| compound | space group | system | theory | remark | specific surface energy [J/m2] |
|---|---|---|---|---|---|
| Sc2HfIn | P4/mmm | (110) surface, 6.9 Å film | HSE06 | doubtful: it includes the strain energy of another functional's geometry | 1.32 |